First-principles data

Mobile holes (h⁺) in Al7BN8 (Cm) was studied in r2SCAN + SOC, where its Seebeck coefficient at 600 K (doping 1e+18 per cm³) equals 699 μV/K, its Seebeck coefficient at 600 K (doping 1e+19 per cm³) equals 502 μV/K, its Seebeck coefficient at 600 K (doping 1e+20 per cm³) equals 310 μV/K and its Seebeck coefficient at 600 K (doping 1e+21 per cm³) equals 163 μV/K.
Mobile holes (h⁺) in Ga2Te3 (I41md) was studied in HSE06 + SOC, where its Seebeck coefficient at 600 K (doping 1e+18 per cm³) equals 498 μV/K, its Seebeck coefficient at 600 K (doping 1e+19 per cm³) equals 306 μV/K, its Seebeck coefficient at 600 K (doping 1e+20 per cm³) equals 154 μV/K and its Seebeck coefficient at 600 K (doping 1e+21 per cm³) equals 63 μV/K.
Within HSE06 + SOC, holes in Ca2As (I4/mmm) is found to have a Seebeck coefficient at 600 K (doping 1e+18 per cm³) of -154 μV/K, a Seebeck coefficient at 600 K (doping 1e+19 per cm³) of 100 μV/K, a Seebeck coefficient at 600 K (doping 1e+20 per cm³) of 318 μV/K and a Seebeck coefficient at 600 K (doping 1e+21 per cm³) of 129 μV/K.
Electrons in AuSb2S2 (P21/m) was studied in HSE06 + SOC, where its Seebeck coefficient at 600 K (doping 1e+18 per cm³) equals 3 μV/K, its Seebeck coefficient at 600 K (doping 1e+19 per cm³) equals 3 μV/K, its Seebeck coefficient at 600 K (doping 1e+20 per cm³) equals 3 μV/K and its Seebeck coefficient at 600 K (doping 1e+21 per cm³) equals 2 μV/K.